| formula | symmetry | case | functional | electron affinity [eV] |
|---|---|---|---|---|
| CaLaCuTe₃ | #11 | (110) facet, 7.7 Å slab | PBEsol | 3.23 |
| K2PdS2 | Cmc21 | (010) surface, 22.9 Å film | AM05 | 2.63 |
| CsRbAuCl | #160 | (112̄0) facet, 7.2 Å slab | r2SCAN+D3(BJ) | 1.48 |
| Cd3Zn2Se2Te3 | Imm2 | (100) surface, 4.3 Å film | HSE12s | 3.27 |
| CuGa2AsSe2 | Cmc21 | (010) surface, 3.4 Å film | HSEsol | 3.38 |
| Mg2RuH6 | Fm-3m | (111) surface, 15.2 Å film | PBEsol | 2.36 |
| MgPbBr₄ | #10 | freestanding sheet, 2L | rVV10 | 3.92 |
| BaTeSe₂ | #15 | (001) facet, 14.4 Å slab | MGGAC | 4.21 |
| Bi₂O₂S | #58 | (100) facet, 7.6 Å slab | HSE06 | 2.94 |
| Mg₂V₂O₇ | #12 | (110) facet, 5.0 Å slab | MS1 | 4.35 |
| K₂NaScF₆ | - | film, in (100) orientation,, t ≈ 12 Å, outermost F atoms replaced with Br | LDA | 3.96 |
| SbAt₃ | #148 | freestanding sheet, 3L | v2-sregTM | 4.15 |
| ZrS3 | P21/m | sheet, 2 layers | r2SCAN+D3(BJ)-ATM | 4.80 |
| ordered Ba₀.₅Sr₀.₅Te | #123 | (110) facet, 10.2 Å slab | r²SCAN | 2.35 |
| YHOSe | P21/m | (010) surface, 9.9 Å film | PBEsol | 2.46 |
| LaTl5Te4 | C2/m | (010) surface, 6.9 Å film | HSE06 | 3.34 |